First-principles data

[r2SCAN meta-GGA] glassy In2O3, O atom (bonded to 4 In; 3.53 Å from the defect) at interstitial H (charge -1; as a hydroxyl; nearest metals In at 2.9 Å, In at 2.9 Å, In at 2.9 Å, In at 3.0 Å and In at 3.0 Å) (remark: such values missed their lab check; a learned potential made the glass; it may ionize in a larger cell; metals trap two of the electrons, and in HSE06 such forms are almost never as stable as charge +1; includes a lasting rearrangement of the glass): electric quadrupole coupling constant C_Q of the O-17 nucleus = -1.97 MHz, EFG asymmetry parameter η = 0.70
[HSE06 ΔSCF on r²SCAN+rVV10 geometries] a-Al2O3 functionalized with OH at 7.2 groups/nm², C atom (bonded to H and 2 C, and to Al of the surface) of intact adsorbed MgCp2, adsorption density 0.90 nm⁻² (remark: its lab check passed, but had no case like this; one small patch, and a learned potential made the glass; the surface is metastable, as it has a lower form; partly dissociated, with a bond stretched by over 18%; a bond of the surface opens): C 1s XPS binding energy referred to the vacuum level of the surface before adsorption and calibrated to a single measured peak = 288.40 eV
[r²SCAN+rVV10] Ag(100) + 12.0 Cl/nm² (adsorbed on the bare surface), removal of one surface atom as Ag(g), cell area 1.33 nm² (remark: not checked against measurements; a rebuilt layer, which a real surface needn't reach; an upper bound): energy of removal at the most favourable site found, using surface ligands where any are needed = 3.08 eV
[r²SCAN+rVV10] fluorinated MgO(111), with 13.1 bridging F per nm² (remark: a thin slab's edges, which may be those of its other face): VBM vs. vacuum = -8.13 eV, CBM vs. vacuum = -1.88 eV
[harmonic transition-state theory on RPBE//rev-vdW-DF2] surface dissociation step Al(CH3)3Cl* + * → Al(CH3)3* + Cl* on Al/Rh-terminated RhAl(110) (remark: a pose with a barely broken bond is lower): log10 k_f(200 °C) in s⁻¹ = 11.4, log10 k_f(300 °C) in s⁻¹ = 11.6, log10 k_f(400 °C) in s⁻¹ = 11.7
[ωB97M-V/C-PCM//B3LYP-D4] Ga–As bond cleavage in GaCl2(H2O)-AsH2 (a cluster model of GaAs) by HF in aqueous solution, 3 additional explicit H₂O, etchant at 1 mol L⁻¹, path starting with binding of the new group at the metal center (remark: this method missed its lab check; the metal has fewer neighbors than in many solids, so may react far more easily than its film; the metal may hold too few waters; ωB97M-V's barriers on metals are below measured ones): largest free energy barrier at 25 °C measured from the reactants or any preceding minimum = 59.3 kJ/mol, log10 of the pseudo-first-order Eyring rate constant per bond in s⁻¹ at 25 °C and 1 mol/L etchant = 2.4
[rev-vdW-DF2] splitting of surface-bound Si2H6 into 2 surface-bound SiH3 fragments on molybdenum(110) with a pre-existing silicon coverage of 10.7 atoms per nm², A = 1.12 nm²: Si···Si distance in the TS, breaking bond = 2.52 Å, ν_imag of the transition state (magnitude, slab frozen) = 223 1/cm, total net Bader charge of the adsorbed species in the TS geometry = 0.03 e, zero-point energy correction to the forward activation energy = -0.02 eV
[scalar-relativistic LDA] isolated neutral Ga–Lu atom pair, classical trajectories on the repulsive branch of the lowest potential curve found, at the stated c.m. energy (remark: not checked against measurements): momentum-transfer cross section at 100 eV = 4.41 Å², momentum-transfer cross section at 300 eV = 2.81 Å², momentum-transfer cross section at 1000 eV = 1.61 Å², momentum-transfer cross section at 3000 eV = 0.904 Å²
[HSE06 (partly with r²SCAN force constants) + T-matrix and Boltzmann transport] 4H-SiC, Cu_C center, 4H, C(k) site, neutral charge state, 3 unpaired electrons, defect concentration 1×10²⁰ cm⁻³ (remark: the same calculation in r2SCAN missed its lab check; leaves out scattering by the defect's spin or reorientation; from a small supercell, whose images affect the defect strongly): mean defect-induced phonon scattering rate at 2 THz = 0.77 ns⁻¹, mean defect-induced phonon scattering rate at 3 THz = 13 ns⁻¹, mean defect-induced phonon scattering rate at 4 THz = 620 ns⁻¹, mean defect-induced phonon scattering rate at 6 THz = 58 ns⁻¹, mean defect-induced phonon scattering rate at 8 THz = 100 ns⁻¹, mean defect-induced phonon scattering rate at 12 THz = 130 ns⁻¹
[HSE06 hybrid DFT] N on O's site in amorphous InGaZnO4, at an O site originally bonded to Ga at 2.02 Å, In at 2.11 Å, In at 2.16 Å, In at 2.29 Å (remark: a learned potential made the glass; not checked against measurements, and a related check on crystals missed; one site in one model): O-vacancy filling reaction energy vs. ½N2 (q_empty = 0, q_filled = -1, E_F at CBM, favorable below zero) = 0.29 eV, O-vacancy filling reaction energy vs. ½N2 (q_empty = +2, q_filled = -1, E_F at CBM, favorable below zero) = 0.93 eV
[transition-state theory on PBE0-D3(BJ) with Lindemann falloff] gas-phase reaction CH3CH(CH3)NHCCH → CH3CHCH2 + CHCNH2 (remark: the same calculation in ωB97M-V missed its lab check on main-group rates): log10 of the pressure-dependent rate constant in s⁻¹ at 300 °C and 100 Pa of N2 = -10.6
[r²SCAN with HSE06 band edges] wurtzite InN (P63mc), interstitial Co (remark: an unsure finite-size correction; a lower state may be missing; less sure for a partly filled d or f shell; a charge may not be stable; this method missed its lab check): (+2/+3) defect level above the top of the valence band = 0.06 eV, (+2/+3) defect level below the bottom of the conduction band = 0.62 eV